Crystal	Space group	Method	Result
Sr2Sb2O2S3	C2/c	r2SCAN	density 4.30 g/cm³; energy above competing phases -9 meV/atom; cohesive energy 4.30 eV/atom
BaAgCuS2	P4/nmm	r2SCAN	density 5.92 g/cm³; energy above competing phases 40 meV/atom; cohesive energy 4.01 eV/atom
K4Co3FeO8	P4mm	r²SCAN+U	density 3.72 g/cm³; energy above competing phases 19 meV/atom
Sr6NiZn2	I4/m	r2SCAN	density 3.59 g/cm³; cohesive energy 2.06 eV/atom; states at Fermi level 0.71 per eV per atom